DFT results

| compound | system | method | remark | result |
|---|---|---|---|---|
| SiH3SiH2 on Si-terminated CoSi2(111) with 1.3 iPr-amd nm⁻² preadsorbed | 1.49 nm² cell, iPr-amd: N,N'-diisopropylacetamidinate | rev-vdW-DF2 | - | closest Si(ads)–Co(surf) contact 2.33 angstrom; d_min(Si_ads-Si_surf) 2.78 angstrom; longest Si-H bond length in the adsorbate 1.52 angstrom; length of the Si–Si bond in the adsorbed state 2.37 angstrom |
| SiHI2 adsorbate on the CoSi(100) slab with mixed Co–Si termination and a pre-existing Co adlayer of 20.5 atoms/nm² | in-plane cell area 1.17 nm² | rev-vdW-DF2 | an adsorbed state may be short-lived | closest Si(ads)–Co(surf) contact 2.20 angstrom; closest H(ads)–Co(surf) contact 1.58 angstrom; closest I(ads)–Co(surf) contact 2.53 angstrom; longest I-Si bond length in the adsorbate 2.67 angstrom; d(Si–H) in the adsorbate 1.77 angstrom |